Computed values

- B4P3As (R3m, rhombohedral): DFT (PBEsol) hole conductivity effective mass (directional harmonic mean) 0.274 m_e, arithmetic mean of the Voigt and Reuss shear moduli 153.2 GPa, VRH-averaged elastic modulus E 349.2 GPa, elastic stiffness constant C11 379.7 GPa, elastic stiffness constant C12 61.60 GPa
- SrAg6Si2 (P4/mmm): WC calculated band gap Eg 0.0 eV
- Cd5PbS5Te (P3m1, trigonal): HSE06 hybrid DFT calculated lowest direct band-gap energy E_dir 0.930 eV, hole conductivity effective mass (directional harmonic mean) 0.370 m_e
- TaNbCN (P-1, triclinic): PBEsol+DMFT calculated band gap Eg 0.0 eV
- SrCa3Po4 (Pm-3m, cubic), (110) plane strained biaxially by +1%: HSE06 hybrid DFT calculated density 5.888 g/cm³, mean NN distance 3.317 Å, distance from polonium to the closest atom in its first coordination shell 3.317 Å, distance from Po to its farthest first-shell neighbor 3.345 Å, strain perpendicular to the (110) plane -0.814 %
- Ca2Cu3Ga (R-3m, rhombohedral): DFT (PBEsol) calculated band gap Eg 0.0 eV
- InBiS2 (R-3m, rhombohedral), (0001) biaxial strain, ε∥ = +2.4%, ε⊥ = 0: r2SCAN+rVV10 average DOS within approximately ±0.2 eV of the Fermi level 0.143 states/eV per atom
- AuSi (P63/mmc, hexagonal): optB88-vdW average volume per atom 19 Å^3/atom
- Ba4YBiO8 (Cmmm, orthorhombic): MVS (remark: doubtful) hole conductivity effective mass (directional harmonic mean) 3.471 m_e
- InGaS3 (Cmc21, orthorhombic), (010) plane strained biaxially by +2.4%: rev-vdW-DF2 (remark: doubtful) hole conductivity effective mass (directional harmonic mean) 0.766 m_e
- Nb3Cr5 (Cmmm, orthorhombic), constrained to the V3Cr5 lattice: DFT (PBEsol) average DOS within approximately ±0.2 eV of the Fermi level 0.647 states/eV per atom
- SnGe3STeSe2 (Pm, monoclinic), Pm configuration, 62% heteroatomic pairs: r2SCAN meta-GGA calculated band gap Eg 0.0 eV